ordered Mg₂SnS₀.₅Te₂.₅ in P3m1; HSE03+SOC (remark: doubtful: the gap is so narrow that the bands may be crossed or inverted); calculated minimum vertical band gap 0.846 eV
thiourea (CH4N2S) in Pnma, at 8 GPa; SG4; calculated minimum vertical band gap 2.936 eV
HgCl₂ in Pnma; B3LYP; calculated minimum vertical band gap 4.569 eV [measured: band gap 4.4 eV]
ordered Mg₀.₂₅Cd₀.₇₅S₀.₅Se₀.₅ in R3̄m; HSE06; calculated minimum vertical band gap 1.195 eV
ordered KTa₀.₅Nb₀.₅O₃ in Cm, uniaxial strain ∥ [001]: +1%; GW (G0W0 from r²SCAN); calculated minimum vertical band gap 3.975 eV
Pb₂Ba in Pnma; HSE06 (remark: doubtful: the gap is so narrow that the bands may be crossed or inverted); calculated minimum vertical band gap 0.414 eV
ordered Cd₀.₇₅Zn₀.₂₅S₀.₂₅Se₀.₇₅ in P3m1; SCAN0; calculated minimum vertical band gap 2.485 eV
HfZnCu₂S₄ in I4̄; r²SCANh; calculated minimum vertical band gap 2.596 eV
SbAs₃S₄Te₂ in Cm; M08-HX; calculated minimum vertical band gap 3.232 eV
InAuS₂ in P4₂/m, (001) biaxial strain, ε = +1%; r2SCAN (remark: doubtful: it relaxed to a cell whose proportions differ from the given one's by over 8%); calculated minimum vertical band gap 3.299 eV
Pt₃SnS₈ in C2/m; PBE0; calculated minimum vertical band gap 2.509 eV
C₅H₅N₃S in P1̄; MS1; calculated minimum vertical band gap 2.379 eV
K3In2Br5 in I4/mmm, -3.6% biaxial strain in the (100) plane, other dimensions held; PBEsol; calculated minimum vertical band gap 1.204 eV
ordered WSe₀.₂₅Te₁.₇₅ in Pm, uniaxial strain ∥ [100]: +1.6%; HSE06@PBE; calculated minimum vertical band gap 1.155 eV
Ag2SnSe3 in Cmc21, -4.5% biaxial strain in the (001) plane, other dimensions held; PBE0; calculated minimum vertical band gap 1.506 eV
LaAlSe2 in Cm, at 6 GPa; MS2 (remark: doubtful); calculated minimum vertical band gap 0.707 eV
ZnPo in F-43m; HSE06; calculated minimum vertical band gap 0.414 eV; Hill shear modulus 19.28 GPa; isotropic Young's modulus in the Voigt–Reuss–Hill (VRH) scheme 49.92 GPa; elastic stiffness c11 57.43 GPa; elastic stiffness c12 32.11 GPa; elastic stiffness c44 25.55 GPa
SnCdAg₂Se₃Te in Cm; HSE12; calculated minimum vertical band gap 0.986 eV
Ti₂ZrPb₃O₉ in Pm, uniaxial strain ∥ [001]: +2.4%; PBEsol; calculated minimum vertical band gap 2.337 eV
ordered Mg₀.₄Hg₀.₂Zn₀.₄S in I4̄m2; HSE06; calculated minimum vertical band gap 2.581 eV
ScCsS₂ in P6₃/mmc, at 1 GPa; vdW-DF3-opt2; calculated minimum vertical band gap 2.457 eV
ordered Cd₀.₂₅Hg₀.₅Zn₀.₂₅Te in R3m; PBE0; calculated minimum vertical band gap 1.290 eV
CH₇Ga₃O in P1̄; PBEsol+D3(BJ); calculated minimum vertical band gap 2.658 eV
K7AgO4 in Imm2; DD-RSH-CAM; calculated minimum vertical band gap 2.717 eV